Computed values

Task: estimate the r²SCAN, averaged at 300 K result for Tl$_{2}$ZrSnS$_{4}$ (No. 15).
Answer: direction-averaged hole mass 0.85 m_e

Task: estimate the a calculation of effective masses (r²SCAN on HSE06's structure, without spin-orbit coupling) result for TlBO$_{3}$ (No. 167).
Answer: direction-averaged hole mass 1.48 m_e, electron density-of-states effective mass 0.37 m_e, electron effective mass in the lightest direction 0.30 m_e, maximum directional electron effective mass 0.61 m_e, vertical energy gap from the conduction band edge to the next band up 3.46 eV and DOS effective mass m$_{d}$* for holes 4.16 m_e